ScInN2 (C2/m, No. 12), (001) plane strained biaxially by +2%, remaining dimensions unchanged by DFT-PBEsol (remark: doubtful) → energy relative to the unstrained cell 13.11 meV/atom
BSb (boron antimonide), nanosheet, +3.6% equibiaxial in-plane strain by PBE+D3(BJ) → energy relative to the unstrained cell 56.25 meV/atom, mean in-plane stress, positive in tension 3.790 N/m
dolomite-type MgCdC2O6 (R-3, No. 148), biaxial ε∥ = -0.5%, (0001) plane by DFT-PBE → energy relative to the unstrained cell 0.438 meV/atom, mean in-plane stress, positive in tension -1.087 GPa
InScO3 (P3m1, No. 156), biaxial ε∥ = -1.2%, (11-20) plane by MACE-MPA-0 (machine-learned potential) → energy relative to the unstrained cell 2.124 meV/atom, mean in-plane stress, positive in tension -2.339 GPa
Sn2GeSi7 (R3m, No. 160), biaxial ε∥ = -1.5%, (0001) plane by PET-OMAD-S (machine-learned potential) → energy relative to the unstrained cell 4.737 meV/atom, mean in-plane stress, positive in tension -2.272 GPa
orthorhombic tridymite (silica) (C222_1, No. 20), +4.5% axial strain along [010] at fixed cross-section by Tersoff (force field) → energy relative to the unstrained cell 13.28 meV/atom, uniaxial stress, positive in tension 6.050 GPa
CdZnW2O8 (P2, No. 3), (010) plane strained biaxially by +3%, remaining dimensions unchanged by DFT-PBEsol → energy relative to the unstrained cell 20.12 meV/atom, mean in-plane stress, positive in tension 8.883 GPa
Lu2ScInN4 (I-4m2, No. 119), biaxial ε∥ = -2.25%, (110) plane by RPBE → energy relative to the unstrained cell 15.52 meV/atom, mean in-plane stress, positive in tension -8.669 GPa
V6Cu2CO (P4/mmm, No. 123), (001) plane strained biaxially by +3%, remaining dimensions unchanged by DFT-PBE (remark: doubtful) → energy relative to the unstrained cell 28.02 meV/atom
Mg3ZnO4 (Pm-3m), -1.2% uniaxial strain along [111] by DFT-PBEsol → energy relative to the unstrained cell 1.384 meV/atom, uniaxial stress, positive in tension -3.670 GPa
TiGeSi (F222), -1.5% uniaxial strain along [001] by DFT-PBE (remark: doubtful) → energy relative to the unstrained cell 3.763 meV/atom
FeCoNiAl (P4mm, No. 99), sheared by +4.5% between the [100] and [001] axes by MACE-MPA-0 (machine-learned potential) → energy relative to the unstrained cell 8.956 meV/atom, shear stress 5.382 GPa
CuPt-type InGaP2, biaxial ε∥ = -1%, (0001) plane by DFT-PBE → energy relative to the unstrained cell 2.245 meV/atom, mean in-plane stress, positive in tension -1.490 GPa
Ca3Pb (Pm-3m, No. 221), biaxial ε∥ = -2%, (110) plane by DFT-r2SCAN → energy relative to the unstrained cell 6.659 meV/atom, mean in-plane stress, positive in tension -1.645 GPa
YSc2N3 (P4/mmm, No. 123), (100) plane strained biaxially by +1.5%, remaining dimensions unchanged by PET-MAD-S 1.6 (machine-learned potential) → energy relative to the unstrained cell 7.212 meV/atom, mean in-plane stress, positive in tension 5.968 GPa
InGaPSb (Pmm2, No. 25), biaxial ε∥ = +1.6%, (010) plane by PET-MAD-S 1.6 (machine-learned potential) → energy relative to the unstrained cell 4.672 meV/atom, mean in-plane stress, positive in tension 1.692 GPa
CoNi3GeSi3 (Pm, No. 6), biaxial ε∥ = +2%, (001) plane by MACE-MPA-0 (machine-learned potential) → energy relative to the unstrained cell 7.221 meV/atom, mean in-plane stress, positive in tension 4.501 GPa
In2GaAlSbAs3 (Cm, No. 8), -3% strain applied along the [100] axis by DFT (LDA) → energy relative to the unstrained cell 7.373 meV/atom, uniaxial stress, positive in tension -2.906 GPa
zinc-blende tin carbide, +1.6% axial strain along [110] at fixed cross-section by PET-MAD-S 1.6 (machine-learned potential) → energy relative to the unstrained cell 3.355 meV/atom, uniaxial stress, positive in tension 4.105 GPa
InAlPAs (Pmm2, No. 25), biaxial ε∥ = -1.2%, (001) plane by DFT-PBE → energy relative to the unstrained cell 2.187 meV/atom, mean in-plane stress, positive in tension -1.190 GPa
Hg4TeSe3 (P-43m, No. 215), (001) plane strained biaxially by +3%, remaining dimensions unchanged by PET-OMat-S (machine-learned potential) → energy relative to the unstrained cell 13.78 meV/atom, mean in-plane stress, positive in tension 2.133 GPa
Ta2O5 (tantalum pentoxide) (Cmmm, No. 65), -1.5% strain applied along the [001] axis by DFT-PBE (remark: doubtful) → energy relative to the unstrained cell 7.325 meV/atom
BaSrHfZrO6 (Pmmm, No. 47), -0.5% strain applied along the [001] axis by DFT-PBEsol → energy relative to the unstrained cell 0.273 meV/atom, uniaxial stress, positive in tension -1.173 GPa
C3Si (P-4m2, No. 115), biaxial ε∥ = -2%, (001) plane by Tersoff (force field) → energy relative to the unstrained cell 77.89 meV/atom, mean in-plane stress, positive in tension -52.29 GPa